Computed values

Chromium on a lattice site (Cr_Si) in diamond cubic elemental silicon (charge 0, spin 1, about Td symmetry, nucleus: Cr with 4 Si at 2.44 to 2.45 Å, part of the defect and with the most spin) was studied in PBEsol on HSE06 geometries (remark: not checked against measurements; may be spin-contaminated), where its quadrupole coupling eQVzz/h of ⁵³Cr equals 0.00 MHz.
Cr on Hf's site in monoclinic HfO2 (space group P21/c) (charge +1, spin 1/2, about C1 symmetry, nucleus: Cr with 6 O at 1.64 to 2.22 Å, part of the defect and with the most spin) was studied in HSE (remark: not checked against measurements), where its quadrupole coupling eQVzz/h of ⁵³Cr equals -29.9 MHz and its field-gradient asymmetry η equals 0.27.